At the HSE06 on r2SCAN geometries level, an O atom (neighbours Ga at 1.86 Å (which has 4 O), Zn at 1.92 Å (4 O), In at 2.22 Å (4 O); 2.57 Å from the defect) at an O vacancy holding one H (charge 0; as H on metal; the missing O was bonded to 2 In and 2 Zn; nearest metals Zn at 1.7 Å, Zn at 1.7 Å, In at 2.7 Å, Ga at 3.0 Å and In at 3.2 Å) in InGaZnO$_4$ (amorphous, quench rate = 270 K/ps) (remark: not checked against measurements; a learned potential made the glass; the structure isn't a minimum in HSE06; it may ionize in a larger cell; this form is never the stable one in HSE06) shows an isotropic ¹⁷O hyperfine coupling of -56.7 MHz, a principal ¹⁷O hyperfine value (smallest in size) of -43.3 MHz, a principal ¹⁷O hyperfine value (middle in size) of -43.5 MHz and a principal ¹⁷O hyperfine value (largest in size) of -83.3 MHz.